{"formula": "a-SiO2 terminated by OH at an areal density of 4.1 nm⁻²", "case": "band of the Mo-Cl stretch of Cl bonded to Mo (one mode per cell) at the reacting site after the step O-H* + (O)2MoCl3* → (O)3MoCl2* + HCl (earlier: MoCl5 binds at O-H and loses Cl as HCl, then the grafted group loses Cl as HCl to another O-H), 1.5 nm² cell", "xc": "r2SCAN+rVV10", "remark": "one small patch, and a learned potential made the glass; the product may have lower forms; less sure, as it couples to atoms that were held", "portion of the band attributable to the stated motion [%]": 77}